{"formula": "PtSnTe", "sg": "No. 29", "xc": "r²SCAN", "magnetic moment [μB per atom]": 0.00}
{"formula": "K4PtTe2", "sg": "No. 166", "xc": "r2SCAN+rVV10", "magnetic moment [μB per atom]": 0.00}
{"formula": "NbZnB4", "sg": "No. 71", "xc": "r²SCAN", "magnetic moment [μB per atom]": 0.00}
{"formula": "Rb2In4O7", "sg": "P-31m", "xc": "r²SCAN", "magnetic moment [μB per atom]": 0.00}
{"formula": "CaPt3Au2", "sg": "No. 191", "xc": "r²SCAN", "magnetic moment [μB per atom]": 0.00}
{"formula": "BaSbO2I", "sg": "No. 63", "xc": "r2SCAN+rVV10", "magnetic moment [μB per atom]": 0.00}
{"formula": "Ca2GeAsN2", "sg": "No. 99", "xc": "r²SCAN", "magnetic moment [μB per atom]": 0.00}
{"formula": "ZrO(ClO2)2", "sg": "No. 100", "xc": "r2SCAN+rVV10", "magnetic moment [μB per atom]": 0.00}
{"formula": "LiCuZnS2", "sg": "P3m1", "xc": "r²SCAN", "magnetic moment [μB per atom]": 0.00}
{"formula": "OsBe2", "sg": "I4/mmm", "xc": "r²SCAN", "magnetic moment [μB per atom]": 0.00}
{"formula": "BiHF6", "sg": "No. 4", "xc": "r2SCAN+rVV10", "magnetic moment [μB per atom]": 0.00}
{"formula": "ThNbB4", "sg": "No. 65", "xc": "r²SCAN", "magnetic moment [μB per atom]": 0.00}
{"formula": "NiAs-type NiTe", "sg": "P63/mmc", "xc": "r2SCAN+rVV10", "magnetic moment [μB per atom]": 0.00}
{"formula": "KSeCN", "sg": "Pbcm", "xc": "r2SCAN+rVV10", "magnetic moment [μB per atom]": 0.00}
{"formula": "Ni5Be2H2", "sg": "No. 123", "xc": "r²SCAN", "remark": "the magnetic order is undecided", "magnetic moment [μB per atom]": 0.03}
{"formula": "RbHgCl", "sg": "No. 129", "xc": "r2SCAN+rVV10", "magnetic moment [μB per atom]": 0.00}
{"formula": "SrTh2N2F4", "sg": "No. 139", "xc": "r²SCAN", "magnetic moment [μB per atom]": 0.00}
{"formula": "KCu2S2", "sg": "I4/mmm", "xc": "r2SCAN+rVV10", "magnetic moment [μB per atom]": 0.00}
{"formula": "Rb3PtSb", "sg": "No. 63", "xc": "r2SCAN+rVV10", "magnetic moment [μB per atom]": 0.00}
{"formula": "AgNO3·H2O", "sg": "C2", "xc": "r²SCAN", "magnetic moment [μB per atom]": 0.00}
{"formula": "KHoTi2O6", "sg": "No. 65", "xc": "r²SCAN", "remark": "4f moments left out", "magnetic moment [μB per atom]": 0.00}
{"formula": "2H-CuAlO2", "xc": "r2SCAN+rVV10", "magnetic moment [μB per atom]": 0.00}
{"formula": "Rh4As3Te5", "sg": "No. 146", "xc": "r²SCAN", "magnetic moment [μB per atom]": 0.00}
{"formula": "SrCa2Cd", "sg": "Cmcm", "xc": "GGA-PBEsol", "magnetic moment [μB per atom]": 0.00}
{"formula": "Zn3FeO4", "sg": "No. 121", "xc": "r²SCAN", "magnetic moment [μB per atom]": 0.00}
{"formula": "Zr2Tc", "sg": "No. 63", "xc": "r²SCAN", "magnetic moment [μB per atom]": 0.00}
{"formula": "Sr2GaPb", "sg": "No. 38", "xc": "r²SCAN", "magnetic moment [μB per atom]": 0.00}
{"formula": "ordered PtGa0.5Al1.5", "sg": "No. 71", "xc": "r2SCAN+rVV10", "magnetic moment [μB per atom]": 0.00}
{"formula": "SiSb", "sg": "No. 129", "xc": "GGA-PBEsol", "magnetic moment [μB per atom]": 0.00}
{"formula": "YBeBr", "sg": "No. 164", "xc": "r2SCAN+rVV10", "magnetic moment [μB per atom]": 0.00}
{"formula": "Hg3Te2I2", "sg": "No. 24", "xc": "r2SCAN+rVV10", "magnetic moment [μB per atom]": 0.00}
{"formula": "alpha-KBH4", "sg": "No. 216", "xc": "r²SCAN", "magnetic moment [μB per atom]": 0.00}